1. FeNb3Se6 in #182: r²SCAN density 6.59 g/cm³, cohesive energy 4.84 eV/atom, states at Fermi level 0.49 per eV per atom
2. Eu6N3Br2F in #164: r²SCAN+rVV10 density 7.74 g/cm³, energy above competing phases 2 meV/atom, cohesive energy 4.59 eV/atom, states at Fermi level 0.62 per eV per atom
3. CuBe4Al in #166: r²SCAN bulk modulus 131 GPa
4. Mn3S4 in #65: r²SCAN largest atomic moment 4.13 μB, magnetisation 0.00 T, size of the spin polarisation at Fermi level 0.0 %, lead of parallel spins over the best other order -20 meV per magnetic atom
5. SmAgS2 in R-3m: vdW-DF-cx formation energy -1.3 eV per atom
6. YMgAu2 in #225: r²SCAN density 10.27 g/cm³, energy above competing phases 9 meV/atom, cohesive energy 3.98 eV/atom, states at Fermi level 0.47 per eV per atom
7. Cs2TlGdTe4 in #121: r²SCAN+rVV10 (remark: the magnetic order is undecided) net magnetic moment 0.9 μB per atom
8. PtThBr in #129: r²SCAN+rVV10 density 10.98 g/cm³, cohesive energy 6.03 eV/atom
9. K4Na12Ba in #187: r²SCAN formation energy 0.0 eV per atom
10. niobium(IV) iodide in #36: r²SCAN+rVV10 volume 36 Å³ per atom
11. lanthanum orthoferrite (LaFeO3), transition: Néel: r²SCAN fit to orders, Monte Carlo Néel temperature by the fit to orders 781 K [experiment: Néel temperature 738 K (orthorhombic distorted perovskite, canted antiferromagnet, printed as Curie temperature)]
12. Rh3TlB in Pm-3m: r²SCAN density 12.24 g/cm³, energy above competing phases 27 meV/atom, cohesive energy 5.12 eV/atom, states at Fermi level 0.68 per eV per atom